{"compound": "tetragonal SnCu₈Ca₄GeAs₆", "space_group": "I-42m", "method": "PET-OMAD-S (machine-learned potential)", "remark": "without LO-TO splitting", "highest zone-center phonon [cm-1]": 253}
{"compound": "Co2PtNi", "space_group": "Pmmm", "method": "DFT-LDA", "remark": "doubtful", "magnetocrystalline anisotropy (positive for an easy axis) [meV/atom]": 0.567, "magnetocrystalline anisotropy per volume (positive for an easy axis) [MJ/m³]": 7.968}
{"compound": "triclinic Sn₂AgCu₃S₄Se₂", "space_group": "P1", "method": "GGA-PBEsol", "volume [Å³/atom]": 21.5}
{"compound": "Ag6CdAl", "space_group": "P4/mmm", "method": "GGA-PBEsol", "volume [Å³/atom]": 16.8}
{"compound": "rhombohedral In₅NSb₄", "space_group": "R3m", "method": "PET-OMat-S (machine-learned potential)", "volume [Å³/atom]": 32.4}
{"compound": "tetragonal InFeZr₂", "space_group": "P4/mmm", "method": "HSE", "magnetic moment [μB/atom]": 0.19}
{"compound": "NaCuSe", "space_group": "Cmme", "system": "+2% biaxial strain in the (001) plane, other dimensions held", "method": "HSE", "onset of strong absorption (10 per μm) [eV]": 4.020, "reflectance at 589 nm [%]": 15.08, "refractive index at 589 nm": 2.270, "extinction coefficient at 589 nm": 0.000, "refractive index at 193 nm": 1.932, "extinction coefficient at 193 nm": 1.580}
{"compound": "monoclinic SnSr₂H₈", "space_group": "C2/m", "system": "(001) in-plane biaxial strain of +1%", "method": "HSE", "computed smallest direct gap [eV]": 3.525, "energy relative to the unstrained cell [meV/atom]": 0.408, "mean in-plane stress, positive in tension [GPa]": 0.579}
{"compound": "hexagonal AlW₂C", "space_group": "P6₃/mmc", "method": "r²SCAN", "density of states within about 0.2 eV of the Fermi level [states/eV per atom]": 0.599}
{"compound": "PdO2F5", "space_group": "P1", "method": "r²SCAN+D3(BJ)", "longest distance from F to its first shell of neighbours [Å]": 2.118}
{"compound": "tetragonal Bi₂LaO₄Cl", "space_group": "P4/mmm", "method": "TASK", "electron effective mass [m_e]": 0.34}
{"compound": "tetragonal Ni₃Co₃IrMo", "space_group": "P-4m2", "method": "GGA-PBEsol", "remark": "doubtful", "magnetic moment [μB/atom]": 0.43}
{"compound": "trigonal Mg₂SiS₄", "space_group": "P-3m1", "system": "uniaxial [11-20] strain of +2%", "method": "HSE", "lattice constant a [Å]": 7.349, "lattice constant c [Å]": 5.926, "density [g/cm³]": 2.422, "mean distance to the nearest neighbour [Å]": 2.257, "shortest distance from Mg to its first shell of neighbours [Å]": 2.554, "longest distance from Mg to its first shell of neighbours [Å]": 2.743}
{"compound": "rhombohedral Hf₅C₄N", "space_group": "R-3m", "method": "SevenNet-0 (machine-learned potential)", "remark": "without LO-TO splitting", "highest zone-center phonon [cm-1]": 649}
{"compound": "monoclinic MnNb₂Se₄", "space_group": "C2/m", "system": "FM state", "method": "GGA-PBEsol", "magnetic moment [μB/atom]": 0.61}
{"compound": "trigonal InNiTlF₆", "space_group": "P312", "method": "PBEsol+DMFT", "computed band gap [eV]": 4.33}
{"compound": "tetragonal Mg₂SrBaSi₂", "space_group": "P4mm", "method": "AM05", "density of states within about 0.2 eV of the Fermi level [states/eV per atom]": 0.102}
{"compound": "monoclinic IrBa₃O₆", "space_group": "C2/m", "system": "(010) in-plane biaxial strain of +1.2%", "method": "mBEEF", "magnetic moment [μB/atom]": 0.30}
{"compound": "triclinic C₆F₈O₄", "space_group": "P-1", "system": "uniaxial [100] strain of +1.5%", "method": "HSE06+D3", "volume [Å³/atom]": 12.5}
{"compound": "Zr3NiGe2Si2", "space_group": "Pmm2", "system": "at 15 GPa", "method": "r²SCAN", "lattice constant a [Å]": 3.731, "lattice constant b [Å]": 6.854, "lattice constant c [Å]": 4.871, "density [g/cm³]": 7.117, "mean distance to the nearest neighbour [Å]": 2.494, "shortest distance from Ni to its first shell of neighbours [Å]": 2.348}
{"compound": "orthorhombic Ni₆Co₂FeMn₃", "space_group": "Pmm2", "system": "(001) in-plane biaxial strain of +2%", "method": "HSE", "magnetic moment [μB/atom]": 1.82}
{"compound": "cubic Rh₃NiTa₁₂", "space_group": "Fm-3", "method": "PET-OMat-S (machine-learned potential)", "remark": "without LO-TO splitting", "highest zone-center phonon [cm-1]": 248}
{"compound": "Sn4Ge10SiC", "space_group": "P1", "method": "HSE", "computed band gap [eV]": 0.20}
{"compound": "rhombohedral InGeTe₃", "space_group": "R-3", "method": "r²SCAN+D3(BJ)", "formation energy [eV/atom]": -0.27}
{"compound": "NbPt6Sn", "space_group": "P4/mmm", "method": "vdW-DF", "volume [Å³/atom]": 17.3}
{"compound": "trigonal HgSiSe", "space_group": "P3m1", "system": "under an applied pressure of 1 GPa", "method": "MS2", "density of states within about 0.2 eV of the Fermi level [states/eV per atom]": 0.281, "mean Fermi velocity [10⁵ m/s]": 7.407}
{"compound": "MnPtCu2", "space_group": "I4/mmm", "system": "spins up-up-down", "method": "AM05", "density of states within about 0.4 eV of the Fermi level [states/eV per atom]": 0.491, "spin polarisation near the Fermi level [%]": -7.88, "largest spin moment on one atom [μB]": 3.568, "energy relative to the parallel start [meV per Mn atom]": 90.08}
{"compound": "rhombohedral ordered SnSe₀.₂Te₀.₈", "space_group": "R-3m", "method": "MACE-MPA-0 (machine-learned potential)", "elastic constant C44 [GPa]": 33.47, "Poisson's ratio (Hill average)": 0.276, "longitudinal speed of sound in a polycrystal [km/s]": 3.273, "transverse speed of sound in a polycrystal [km/s]": 1.822, "elastic Debye temperature [K]": 191.0}
{"compound": "rhombohedral Al₄B₃P₃As₄", "space_group": "R3m", "system": "uniaxial [0001] strain of -0.75%", "method": "AK13", "electron effective mass [m_e]": 0.23}
{"compound": "rhombohedral PtV₃TiZr", "space_group": "R3m", "method": "HSE", "computed band gap [eV]": 0.00}
{"compound": "monoclinic C₃H₉ClGe", "space_group": "P2₁/m", "system": "under an applied pressure of 4 GPa", "method": "HISS+SOC", "computed band gap [eV]": 7.46}
{"compound": "monoclinic Co₂Pt₃Fe₂", "space_group": "C2/m", "method": "r²SCAN", "magnetic moment [μB/atom]": 1.61}